When acetylacetone (enol) adsorbed on hydroxylated α-Al2O3(1-102), with 4.1 terminal OH and 4.1 bridging OH per nm² (coverage 0.82 per nm², intact) is calculated with RPBE-D3//r2SCAN+rVV10 (remark: not checked against measurements; at best metastable, as a reacted form is lower in r2SCAN+rVV10), the adsorption energy, defined as E(adsorbate/surface) − E(surface) − E(free adsorbate) is -1.46 eV. We ran optB88-vdW//rev-vdW-DF2 on Si3H8 on Si-precovered (13.7 nm⁻²), Si-terminated NbSi2(10-12) (surface cell area 1.53 nm²) (remark: the same calculation in rev-vdW-DF2 missed its lab check on clean surfaces; the layer has a lower arrangement that the search missed) and found that its energy of adsorption (negative = exothermic) is -0.71 eV. We ran optB88-vdW//rev-vdW-DF2 on CH3 adsorbed on Ru(10-15) precovered with 1.2 chd per nm² (1.69 nm² cell, chd: 1,3-cyclohexadiene) (remark: the same calculation in rev-vdW-DF2 missed its lab check on clean surfaces) and found that its energy of adsorption (negative = exothermic) is -2.39 eV. We ran rev-vdW-DF2//r2SCAN+rVV10 on SiH2(NEt2)2 adsorbed on chlorinated rutile TiO2(110), with 2.6 terminal Cl and 2.6 bridging Cl per nm² (molecular adsorption, coverage 0.44 nm⁻²) (remark: not checked against measurements; the gap nearly closes, so it's sensitive to the cell and method; depends on the slab's thickness; at best metastable, as a reacted form is lower in r2SCAN+rVV10) and found that its adsorption energy, defined as E(adsorbate/surface) − E(surface) − E(free adsorbate) is -1.07 eV. We ran RPBE//rev-vdW-DF2 on HI(ad) on an Ir(111) slab preloaded with 3.1 acac ligands per nm² (1.61 nm² cell, acac: acetylacetonate) (remark: the same calculation in rev-vdW-DF2 missed its lab check on clean surfaces; the layer has a lower arrangement that the search missed; the search may have missed a lower arrangement of the layer) and found that its energy of adsorption (negative = exothermic) is 0.15 eV. We ran HSE06-D3//r2SCAN+rVV10 on adsorbed atomic N on an unpassivated amorphous HfO2 surface (at an adsorbate coverage of 0.84 per square nanometre) (remark: not checked against measurements; one small patch, and a learned potential made the glass; a bond of the surface opens) and found that its adsorption energy, defined as E(adsorbate/surface) − E(surface) − E(free adsorbate) is -2.04 eV and its adsorption energy per half N2 molecule consumed, free N2 as reference is 2.86 eV. We ran ωB97M-V//r2SCAN+rVV10 on CoCp(CO)2 adsorbed on fluorinated monoclinic ZrO2(-111), with 18.0 F per nm² (coverage 0.75 per nm², intact) (remark: not checked against measurements; the surface is metastable, as it has a lower form; a bond of the surface opens) and found that its adsorption energy, defined as E(adsorbate/surface) − E(surface) − E(free adsorbate) is -0.83 eV. We ran optB88-vdW//rev-vdW-DF2 on CH3F adsorbed on Al/Ru-terminated RuAl(110) (remark: the same calculation in rev-vdW-DF2 missed its lab check) and found that its energy of adsorption (negative = exothermic) is -0.32 eV and its ΔEf (vs. CH4(g), HF(g), H2(g)) is 0.76 eV. We ran HSE06-D3//r2SCAN+rVV10 on CO on the fluorinated (0001) surface of wurtzite ZnO, bridging F density 5.6 nm⁻² (molecular adsorption, coverage 0.92 nm⁻²) (remark: not checked against measurements; the slab has an unscreened polarization field) and found that its adsorption energy, defined as E(adsorbate/surface) − E(surface) − E(free adsorbate) is -0.43 eV. When ZrCl4 adsorbed on Al-terminated D023-ZrAl3(110) is calculated with RPBE//rev-vdW-DF2 (remark: the same calculation in rev-vdW-DF2 missed its lab check), the energy of adsorption (negative = exothermic) is -1.11 eV and the formation energy w.r.t. Zr(s) + HCl(g) + H2(g) is -6.61 eV. When CO2/hydroxylated bixbyite In2O3(111), bridging OH density 3.4 nm⁻² (molecular adsorption, coverage 0.56 nm⁻²) is calculated with RPBE-D3//r2SCAN+rVV10 (remark: not checked against measurements; a bond of the surface opens), the adsorption energy, defined as E(adsorbate/surface) − E(surface) − E(free adsorbate) is -0.23 eV. We ran optB88-vdW//rev-vdW-DF2 on Ti(CH3)2Cp2 adsorbed on Si-terminated C54-TiSi2(111) precovered with 3.9 N(CH3)2 per nm² (surface cell area 1.82 nm²) (remark: the same calculation in rev-vdW-DF2 missed its lab check on clean surfaces; the search may have missed a lower arrangement of the layer) and found that its energy of adsorption (negative = exothermic) is -0.77 eV and its change in adsorption energy relative to the clean surface (positive = weaker binding) is 0.04 eV. We ran r2SCAN+rVV10//rev-vdW-DF2 on RhF6 adsorbed on Zn-precovered Rh(111) with 15.9 Zn atoms per nm² (surface cell area 1.01 nm²) (remark: the same calculation in rev-vdW-DF2 missed its lab check on clean surfaces; it may split as it lands; the slab's lower magnetic state isn't used) and found that its energy of adsorption (negative = exothermic) is -6.19 eV. We ran rev-vdW-DF2 on SiH2(NEt2)2 adsorbed on bare Pd(111) (coverage 0.61 per nm², intact) (remark: the same calculation in r2SCAN+rVV10 missed its lab check; at best metastable, as a reacted form is lower in r2SCAN+rVV10) and found that its adsorption energy, defined as E(adsorbate/surface) − E(surface) − E(free adsorbate) is -1.33 eV. We ran RPBE//rev-vdW-DF2 on surface-bound CH3N(CH3)CH2CHCH2 on aluminum-terminated Ni2Al3(10-11) (remark: the same calculation in rev-vdW-DF2 missed its lab check) and found that its energy of adsorption (negative = exothermic) is -1.37 eV and its ΔEf (vs. CH4(g), NH3(g), H2(g)) is 4.80 eV. When Mo((CH3)3CN)2(N(CH3)2)2 adsorbed on Mo(110) precovered with 14.3 Al per nm² (surface cell area 1.75 nm²) is calculated with optB88-vdW//rev-vdW-DF2 (remark: the same calculation in rev-vdW-DF2 missed its lab check on clean surfaces), the energy of adsorption (negative = exothermic) is -2.21 eV and the change in adsorption energy relative to the clean surface (positive = weaker binding) is 2.47 eV. When pyridine adsorbed on bare tetragonal SrTiO3(001), TiO2-ended (molecular adsorption, coverage 0.83 nm⁻²) is calculated with r2SCAN+rVV10 (remark: the real surface's reconstruction is left out), the adsorption energy, defined as E(adsorbate/surface) − E(surface) − E(free adsorbate) is -1.40 eV. When CoCl2 adsorbed on the Si-terminated CoSi2(111) surface pre-covered by 5.4 Co nm⁻² (surface cell area 1.12 nm²) is calculated with optB88-vdW//rev-vdW-DF2 (remark: the same calculation in rev-vdW-DF2 missed its lab check on clean surfaces), the energy of adsorption (negative = exothermic) is -3.83 eV and the change in adsorption energy relative to the clean surface (positive = weaker binding) is -0.46 eV. We ran r2SCAN+rVV10 on N2O adsorbed on bare hexagonal La2O3(0001) (coverage 0.83 per nm², intact) and found that its adsorption energy, defined as E(adsorbate/surface) − E(surface) − E(free adsorbate) is -0.34 eV. We ran r2SCAN+rVV10//rev-vdW-DF2 on Si2H6 adsorbed on the PF3-precovered (2.6 nm⁻²), Ni/Si-terminated NiSi(111) surface (surface cell area 1.16 nm²) (remark: the same calculation in rev-vdW-DF2 missed its lab check on clean surfaces) and found that its energy of adsorption (negative = exothermic) is -0.42 eV. When AlClF2 adsorbed on Al-terminated NiAl(100) is calculated with r2SCAN+rVV10//rev-vdW-DF2 (remark: the same calculation in rev-vdW-DF2 missed its lab check), the energy of adsorption (negative = exothermic) is -3.09 eV and the formation energy (reference phases: Al(s), HCl(g), HF(g), H2(g)) is -6.67 eV. When MoF5 adsorbed on the Si-terminated Mo3Si(110) surface pre-covered by 17.7 Mo nm⁻² (surface cell area 1.35 nm²) is calculated with r2SCAN+rVV10//rev-vdW-DF2 (remark: the same calculation in rev-vdW-DF2 missed its lab check on clean surfaces; may include the slab's own magnetism; an adsorbed state may be short-lived; it may split as it lands), the energy of adsorption (negative = exothermic) is -6.59 eV. We ran RPBE//rev-vdW-DF2 on CH2CHCHCCH2 adsorbed on Al/Cu-terminated η2-CuAl(001) (axes b < c < a) (remark: the same calculation in rev-vdW-DF2 missed its lab check) and found that its energy of adsorption (negative = exothermic) is -1.39 eV and its formation energy relative to CH4(g) and H2(g) is 6.16 eV. We ran r2SCAN+rVV10//rev-vdW-DF2 on SiH4 adsorbed on Ni-terminated δ-Ni2Si(100) (axes b < a < c) precovered with 13.4 Si per nm² (1.05 nm² cell) (remark: the same calculation in rev-vdW-DF2 missed its lab check on clean surfaces) and found that its energy of adsorption (negative = exothermic) is -0.29 eV. We ran r2SCAN+rVV10 on ClF3 adsorbed on Ge(100)-(2×1), with one OH and one H on each dimer, and every OH on the same side of the row (coverage 0.78 per nm², intact) (remark: not checked against measurements; at best metastable, as a reacted form is lower in r2SCAN+rVV10) and found that its adsorption energy, defined as E(adsorbate/surface) − E(surface) − E(free adsorbate) is -0.92 eV. We ran ωB97M-V//r2SCAN+rVV10 on Si(OEt)4 adsorbed on hydroxylated β-Ga2O3(010), with 5.8 terminal OH and 5.8 bridging OH per nm² (coverage 0.73 per nm², intact) (remark: not checked against measurements) and found that its adsorption energy, defined as E(adsorbate/surface) − E(surface) − E(free adsorbate) is -1.23 eV. We ran r2SCAN+rVV10 on BCl3 adsorbed on an α-cristobalite SiO2(101) slab carrying 4.9 OCH3 per nm² (molecular adsorption, coverage 0.61 nm⁻²) (remark: not checked against measurements; distant slab atoms move, so it may depend on the cell's size; at best metastable, as a reacted form is lower in r2SCAN+rVV10) and found that its adsorption energy, defined as E(adsorbate/surface) − E(surface) − E(free adsorbate) is -0.62 eV. We ran optB88-vdW//rev-vdW-DF2 on Al(CH3)2Cl adsorbed on the CH3-precovered (7.9 nm⁻²), Al/Rh-terminated RhAl(110) surface (surface cell area 1.01 nm²) (remark: the same calculation in rev-vdW-DF2 missed its lab check on clean surfaces) and found that its energy of adsorption (negative = exothermic) is -0.71 eV. When Sc(Me-amd)3 adsorbed on Al/Sc-terminated Al3Sc(111) precovered with 15.3 Al per nm² (2.03 nm² cell, Me-amd: N,N'-dimethylacetamidinate) is calculated with RPBE//rev-vdW-DF2 (remark: the same calculation in rev-vdW-DF2 missed its lab check on clean surfaces; the surface itself rearranges; the layer rearranges into a higher form than its reference, and a lower one may exist), the energy of adsorption (negative = exothermic) is -0.30 eV. We ran ωB97M-V//r2SCAN+rVV10 on GaMe3 adsorbed on GaN(0001), with three F for every four top Ga atoms (molecular adsorption, coverage 0.95 nm⁻²) (remark: not checked against measurements; the slab has an unscreened polarization field; at best metastable, as a reacted form is lower in r2SCAN+rVV10; a bond of the surface opens) and found that its adsorption energy, defined as E(adsorbate/surface) − E(surface) − E(free adsorbate) is -1.93 eV. When O2/GaAs(100)(2×2) with As–S dimer termination (molecular adsorption, coverage 0.78 nm⁻²) is calculated with RPBE-D3//r2SCAN+rVV10 (remark: not checked against measurements; at best metastable, as a reacted form is lower in r2SCAN+rVV10; a bond of the surface opens), the adsorption energy, defined as E(adsorbate/surface) − E(surface) − E(free adsorbate) is -0.81 eV. We ran vdW-DF2 on SiH2(NEt2)2 adsorbed on bare Pt(111) (molecular adsorption, coverage 0.60 nm⁻²) (remark: the same calculation in r2SCAN+rVV10 missed its lab check; at best metastable, as a reacted form is lower in r2SCAN+rVV10) and found that its adsorption energy, defined as E(adsorbate/surface) − E(surface) − E(free adsorbate) is -1.04 eV.